Simulation summary

1. ordered In$_{0.5}$Al$_{0.5}$N (R3m, no. 160): PET-OMat-S (machine-learned potential) (remark: without LO-TO splitting) top zone-centre optical mode 703 cm^-1
2. wurtzite InSb (P63mc), +2% biaxial strain in the (0001) plane, other dimensions held: PET-OMAD-S (machine-learned potential) minimum optical phonon frequency ω$_{min}$ at the Γ point (imaginary modes negative) 32.96 cm^-1